NbZr$_{2}$CN$_{2}$ [P3m1, No. 156] | DFT (PBEsol) | elastic stiffness constant C$_{33}$: 465.4 GPa | elastic stiffness constant C$_{44}$: 207.3 GPa | direction-averaged ω$_{p}$: 6.477 eV | unscreened plasma energy in the basal plane: 6.587 eV | ħω_p,c: 6.251 eV | directionally averaged resistivity–mean free path product: 9.464 10⁻¹⁶ Ω m²
zinc-blende boron nitride, at a pressure of 20 GPa | PET-OMAD-S (machine-learned potential) | polycrystalline shear modulus in the Voigt-Reuss-Hill approximation: 359.3 GPa | E$_{VRH}$: 849.2 GPa | elastic stiffness constant C$_{11}$: 796.8 GPa | elastic stiffness constant C$_{12}$: 268.8 GPa | elastic stiffness constant C$_{44}$: 441.7 GPa | Poisson's ratio (Hill): 0.182 [experimental value: BN (cubic (c-BN), F-43m) at ambient pressure: shear modulus 405 GPa, C11 820 GPa; BN (cubic, F-43m) at ambient pressure: Young's modulus 850 GPa (polycrystal, bulk, 100 nm indent depth, nanoindentation), C12 190 GPa (298 K), C44 480 GPa, Poisson's ratio 0.12]